Calculated properties

[r²SCAN+rVV10] adsorbate-free Al(111), reaction AlMe2(OiPr) → AlMe(OiPr)* + Me* (dissociative adsorption), in-plane supercell area 1.10 nm²: TS bond length of the Al–C bond that is cleaved = 2.88 Å, lower bound on the imaginary vibrational wavenumber of the transition state = 93 cm-1